r2SCAN+rVV10 gives a neutral V_Te center in orthorhombic Bi2Sr9Te6 (Cmcm, No. 63) (tellurium-rich environment) a defect formation energy of 4.54 eV.
r²SCAN gives a neutral V_Mg center in orthorhombic IrNiMg (Cmcm, No. 63) (magnesium-rich environment) a defect formation energy of 2.68 eV.
r²SCAN gives a neutral V_Fe center in tetragonal Pt2NiFe (P4/mmm, No. 123) (iron-rich environment) a defect formation energy of 1.42 eV.
r2SCAN+rVV10 predicts that a neutral V_Se center in cubic PbBa3Se4 (Pm-3m, No. 221) (selenium-rich environment) has a defect formation energy of 3.82 eV.
r²SCAN predicts that a neutral V_Se center in rhombohedral SnBa3SeS3 (R3m, No. 160) (selenium-rich environment) has a defect formation energy of 5.10 eV.
r²SCAN predicts that a neutral V_N center in monoclinic Nb7TiN12 (Pm, No. 6) (nitrogen-rich environment) has a defect formation energy of 0.44 eV.
r²SCAN gives a neutral V_Cu center in rhombohedral Al6Cu7Ni (R-3m, No. 166) (copper-rich environment) a defect formation energy of 0.13 eV.
r2SCAN+U predicts that a neutral Vac_V center in tetragonal VMg4O5 (I4/m, No. 87) (vanadium-rich environment) has a defect formation energy of 1.06 eV.
r²SCAN predicts that a neutral V_Se center in orthorhombic Ba3Ge2Si2Se (Pnma, No. 62) (selenium-rich environment) has a defect formation energy of 4.73 eV.
r²SCAN predicts that a neutral O vacancy in K3YIr6O19 (R3) (O-rich) has a defect formation energy of -0.07 eV.
r²SCAN gives a neutral V_Cu center in orthorhombic GaCuBaNa2Si3 (Pmn21, No. 31) (copper-rich environment) a defect formation energy of 0.78 eV.
r2SCAN+U+rVV10 gives a neutral V_O center in orthorhombic HfSc2CoO6 (Ibca, No. 73) (oxygen-rich environment) a defect formation energy of 6.60 eV.
r2SCAN+U predicts that a neutral V_O center in tetragonal NaMg5Cr4Si5O24As (I-4c2, No. 120) (oxygen-rich environment) has a defect formation energy of 2.95 eV.
r²SCAN gives a neutral V_O center in monoclinic SnAs2O7 (C2, No. 5) (oxygen-rich environment) a defect formation energy of 2.43 eV.
r²SCAN gives a neutral V_Os center in cubic OsEr (Pm-3m, No. 221) (osmium-rich environment) a defect formation energy of -0.23 eV.
r2SCAN+rVV10 gives a neutral V_Te center in orthorhombic YCa2KTe4 (Cmmm, No. 65) (tellurium-rich environment) a defect formation energy of 4.50 eV.